- monoclinic hafnium oxide (space group P2_1/c), indium-yttrium pair (In_Hf–Y_Hf), charge -1, spin 1/2, about C1 symmetry, nucleus: Hf with 7 O at 2.03 to 2.24 Å, 2.13 Å from the atom with the most spin: DD-PBE0 on HSE06 geometries (remark: this charge is never the stable one; the isotropic part lacks core polarization) Hf-177 isotropic HFCC -16.3 MHz, dipolar ¹⁷⁷Hf hyperfine coupling constant T (A∥ = a_iso + 2T) 0.24 MHz